Simulation summary

According to one-shot HSE06 on r2SCAN+rVV10 orbitals and geometries, a freestanding Hf0.5Zr0.5O2 membrane with (111) faces and 3 cation layers, derived from the polar oIII polymorph (Pca2_1) (polar axis c, Hf and Zr in alternate planes, 1×2 cell, with 1 × (O²⁻ added on the positive face and O²⁻ taken off on the negative face) per 91 Å² cell) (remark: not checked against measurements; the k-mesh can miss a band edge) has an electron affinity from the bulk CBM at the positive polar surface of 2.29 eV and an electron affinity of the P− face measured from the bulk E_C of 2.13 eV.
According to one-shot HSE06 on r2SCAN+rVV10 orbitals and geometries, a free-standing (110) film of 12 cation layers cut from anatase (I41/amd) TiO2 (with 1 H2O taken up on each face per 25 Å² cell) (remark: not checked against measurements; sensitive to the arrangement of H; one-shot gaps come out too wide in this compound; the k-mesh can miss a band edge) has an E_ea averaged over the two sides of 4.21 eV and a calculated bandgap energy (counting any surface states) of 4.28 eV.
At the r2SCAN+rVV10 level, a free-standing (100) film of 6 cation layers cut from monoclinic (P21/c) HfO2 (with 1 HF taken up on each face per 27 Å² cell) (remark: not checked against measurements; sensitive to the arrangement of H; the k-mesh can miss a band edge) shows an electron affinity measured from the bulk E_C to the mean of the two surface vacuum levels of 3.75 eV.
At the one-shot HSE06 on r2SCAN+rVV10 orbitals and geometries level, the 12-cation-layer free-standing (100) slab of NaCl-type AlN (Fm-3m) (bare) (remark: not checked against measurements; the k-mesh can miss a band edge) shows an electron affinity measured from the bulk E_C to the mean of the two surface vacuum levels of -0.58 eV.
According to r2SCAN+rVV10, a t-ZrO2 (101) slab in vacuum (P42/nmc, 8 cation layers) (indexed on a 3.6 × 3.6 × 5.2 Å cell, in-plane lattice relaxed, with areas as cut, bare) (remark: not checked against measurements; the k-mesh can miss a band edge) has an electron affinity measured from the bulk E_C to the mean of the two surface vacuum levels of 3.05 eV.